Computed values

* trigonal NiCo2Sn2 in No. 156: HSE03 single-crystal elastic constant C33 308.3 GPa, single-crystal elastic constant C44 60.14 GPa, Poisson's ratio (Hill) 0.297, longitudinal sound velocity vl (polycrystalline) 5.205 km/s, isotropic aggregate VS 2.797 km/s, θD from elastic constants 376.9 K
* Zr3IrAu2Zn3 in P-62m: PBEsol single-crystal elastic constant C33 146.4 GPa, single-crystal elastic constant C44 62.20 GPa, Poisson's ratio (Hill) 0.336, longitudinal sound velocity vl (polycrystalline) 4.377 km/s, isotropic aggregate VS 2.175 km/s, θD from elastic constants 282.2 K